According to r2SCAN+rVV10, a Y atom (bonded to 15 C) of gaseous tris(ethylcyclopentadienyl)yttrium (Y(EtCp)3) (molecule in isolation) has a smallest bonded Y–C distance of 2.65 angstrom and a d_max(Y–C) of 2.73 angstrom.